Simulation summary

r2SCAN+rVV10 gives Ba2SnO4 in the Ruddlesden-Popper structure (I4/mmm space group, no applied stress, a ≤ b in the frame of the ideal RP cell) (remark: this method missed its lab check) a soft-mode frequency (E ∥ a) of 125 cm-1, a soft phonon frequency for polarization along b of 125 cm-1, a c-axis soft-mode frequency of 161 cm-1, an a-axis soft-mode contribution normalized to the a-axis ionic dielectric constant of 0.48, a proportion of the ionic dielectric response along b arising from the soft phonon of 0.48 and a c-axis soft-mode contribution normalized to the c-axis ionic dielectric constant of 0.54.

r2SCAN+rVV10 gives perovskite SrHfO3 ((110) film at +2% biaxial strain, space group Pnma, pseudocubic axes a ≤ b) (remark: this method missed its lab check; r2SCAN+rVV10 missed a lab check of how strain shifts anatase's soft mode) a soft-mode frequency (E ∥ a) of 213 cm-1, a soft phonon frequency for polarization along b of 213 cm-1, a c-axis soft-mode frequency of 124 cm-1, an a-axis soft-mode contribution normalized to the a-axis ionic dielectric constant of 0.13, a proportion of the ionic dielectric response along b arising from the soft phonon of 0.13 and a c-axis soft-mode contribution normalized to the c-axis ionic dielectric constant of 0.28.

GGA-PBEsol predicts that the 4-formula-unit SrTiO3 perovskite supercell with 1 Ba substituted for Sr ((001) film clamped to the lattice of SrRuO3, space group Pm, pseudocubic axes a ≤ b) (remark: the same calculation in r2SCAN+rVV10 missed its lab check; for one orientation of the dopants; the cell is polar, so this may be a frozen ferroelectric's response; r2SCAN+rVV10 missed a lab check of how strain shifts anatase's soft mode; omits the quantum motion that keeps real SrTiO3 non-polar) has a soft-mode frequency (E ∥ a) of 34 cm-1, a soft phonon frequency for polarization along b of 34 cm-1, a c-axis soft-mode frequency of 62 cm-1, an a-axis soft-mode contribution normalized to the a-axis ionic dielectric constant of 0.19, a proportion of the ionic dielectric response along b arising from the soft phonon of 0.19 and a c-axis soft-mode contribution normalized to the c-axis ionic dielectric constant of 0.13.

r2SCAN+rVV10 predicts that rutile TiO2 with 1 Zn for Ti and 1 W for Ti in 8 formula units (lowest arrangement found, stress-free, space group Cm, the ideal rutile cell's axes a ≤ b) (remark: this method missed its lab check; functionals give different space groups; the cell is polar, so this may be a frozen ferroelectric's response; undoped rutile TiO2 comes out much too soft) has a soft-mode frequency (E ∥ a) of 24 cm-1, a soft phonon frequency for polarization along b of 24 cm-1, a c-axis soft-mode frequency of 128 cm-1, an a-axis soft-mode contribution normalized to the a-axis ionic dielectric constant of 0.62, a proportion of the ionic dielectric response along b arising from the soft phonon of 0.62 and a c-axis soft-mode contribution normalized to the c-axis ionic dielectric constant of 0.22.

DFT-LDA gives Si-doped anatase TiO2 (1 Si replacing Ti per 8 f.u.) (P-42m phase under 0% (101) epitaxial strain, crystallographic axes of ideal anatase) (remark: the same calculation in r2SCAN+rVV10 missed its lab check; r2SCAN+rVV10 missed a lab check of how strain shifts anatase's soft mode) a soft-mode frequency (E ∥ a) of 264 cm-1, a soft phonon frequency for polarization along b of 264 cm-1, a c-axis soft-mode frequency of 236 cm-1, an a-axis soft-mode contribution normalized to the a-axis ionic dielectric constant of 0.27, a proportion of the ionic dielectric response along b arising from the soft phonon of 0.27 and a c-axis soft-mode contribution normalized to the c-axis ionic dielectric constant of 0.10.

r2SCAN+rVV10 gives the perovskite modification of SrZrO3 ((001) epilayer, +1% equibiaxial strain, Pnma, pseudocubic axes chosen so that a ≤ b) (remark: this method missed its lab check; r2SCAN+rVV10 missed a lab check of how strain shifts anatase's soft mode) a soft-mode frequency (E ∥ a) of 135 cm-1, a soft phonon frequency for polarization along b of 135 cm-1, a c-axis soft-mode frequency of 116 cm-1, an a-axis soft-mode contribution normalized to the a-axis ionic dielectric constant of 0.21, a proportion of the ionic dielectric response along b arising from the soft phonon of 0.21 and a c-axis soft-mode contribution normalized to the c-axis ionic dielectric constant of 0.22.

r2SCAN+rVV10 predicts that rutile-structured TiO2 ((101) film at +0.5% biaxial strain, space group P1, the ideal rutile cell's axes) (remark: this method missed its lab check; its symmetry isn't settled; r2SCAN+rVV10 missed a lab check of how strain shifts anatase's soft mode; undoped rutile TiO2 comes out much too soft) has a soft-mode frequency (E ∥ a) of 88 cm-1, a soft phonon frequency for polarization along b of 99 cm-1, a c-axis soft-mode frequency of 87 cm-1, an a-axis soft-mode contribution normalized to the a-axis ionic dielectric constant of 0.32, a proportion of the ionic dielectric response along b arising from the soft phonon of 0.90 and a c-axis soft-mode contribution normalized to the c-axis ionic dielectric constant of 0.14.

r2SCAN+rVV10 predicts that perovskite SrTiO3:Y,Al (1 Y_Sr + 1 Al_Ti per 8 f.u.) (one special quasirandom structure, stress-free, space group P1, pseudo-cubic axes ordered a ≤ b ≤ c) (remark: this method missed its lab check; the cell is polar, so this may be a frozen ferroelectric's response; omits the quantum motion that keeps real SrTiO3 non-polar) has a soft-mode frequency (E ∥ a) of 69 cm-1, a soft phonon frequency for polarization along b of 80 cm-1, a c-axis soft-mode frequency of 69 cm-1, an a-axis soft-mode contribution normalized to the a-axis ionic dielectric constant of 0.26, a proportion of the ionic dielectric response along b arising from the soft phonon of 0.13 and a c-axis soft-mode contribution normalized to the c-axis ionic dielectric constant of 0.11.

DFT-LDA predicts that anatase TiO2 co-doped with 1 Sc substituting for Ti and 1 interstitial Li per 8 formula units (lowest arrangement found, stress-free, space group Cmm2, the ideal anatase cell's axes a ≤ b) (remark: the same calculation in r2SCAN+rVV10 missed its lab check; functionals give different space groups; the cell is polar, so this may be a frozen ferroelectric's response) has a soft-mode frequency (E ∥ a) of 44 cm-1, a soft phonon frequency for polarization along b of 63 cm-1, a c-axis soft-mode frequency of 326 cm-1, an a-axis soft-mode contribution normalized to the a-axis ionic dielectric constant of 0.56, a proportion of the ionic dielectric response along b arising from the soft phonon of 0.29 and a c-axis soft-mode contribution normalized to the c-axis ionic dielectric constant of 0.35.

r2SCAN+rVV10 gives the 8-formula-unit SrZrO3 perovskite supercell with 6 Ca substituted for Sr (single SQS, zero stress, space group P21/m, pseudocubic axes a ≤ b ≤ c) (remark: this method missed its lab check) a soft-mode frequency (E ∥ a) of 100 cm-1, a soft phonon frequency for polarization along b of 109 cm-1, a c-axis soft-mode frequency of 194 cm-1, an a-axis soft-mode contribution normalized to the a-axis ionic dielectric constant of 0.48, a proportion of the ionic dielectric response along b arising from the soft phonon of 0.14 and a c-axis soft-mode contribution normalized to the c-axis ionic dielectric constant of 0.14.

DFT-LDA predicts that La-substituted rutile TiO2 (8-f.u. supercell, 2 La_Ti, 1 oxygen vacancy) (lowest-energy config. found, film: (110), biaxial strain: 0%, SG P1, axes: ideal rutile with a ≤ b) (remark: the same calculation in r2SCAN+rVV10 missed its lab check; the rutile cell is partly reconstructed; for one orientation of the dopants; r2SCAN+rVV10 missed a lab check of how strain shifts anatase's soft mode; undoped rutile TiO2 comes out much too soft) has a soft-mode frequency (E ∥ a) of 180 cm-1, a soft phonon frequency for polarization along b of 227 cm-1, a c-axis soft-mode frequency of 355 cm-1, an a-axis soft-mode contribution normalized to the a-axis ionic dielectric constant of 0.14, a proportion of the ionic dielectric response along b arising from the soft phonon of 0.12 and a c-axis soft-mode contribution normalized to the c-axis ionic dielectric constant of 0.13.

DFT-LDA gives the 4-formula-unit SrTiO3 perovskite supercell with 3 Ba substituted for Sr (lowest arrangement found, (001) film at -1% biaxial strain, space group P4mm, pseudocubic axes a ≤ b) (remark: the same calculation in r2SCAN+rVV10 missed its lab check; functionals give different space groups; for one orientation of the dopants; the cell is polar, so this may be a frozen ferroelectric's response; r2SCAN+rVV10 missed a lab check of how strain shifts anatase's soft mode; omits the quantum motion that keeps real SrTiO3 non-polar) a soft-mode frequency (E ∥ a) of 87 cm-1, a soft phonon frequency for polarization along b of 87 cm-1, a c-axis soft-mode frequency of 172 cm-1, an a-axis soft-mode contribution normalized to the a-axis ionic dielectric constant of 0.81, a proportion of the ionic dielectric response along b arising from the soft phonon of 0.81 and a c-axis soft-mode contribution normalized to the c-axis ionic dielectric constant of 0.26.